{"formula": "Ag2TeCl6", "sg": "R3, No. 146", "case": "R3 order with 33% unlike pairs", "xc": "PET-OMAD-S+D3(BJ) (machine-learned potential)", "remark": "doubtful: a label or description may not fit the structure that was computed", "relative energy vs. the R-3 ordering with 67% heteroatomic pairs [meV atom⁻¹]": 46.90}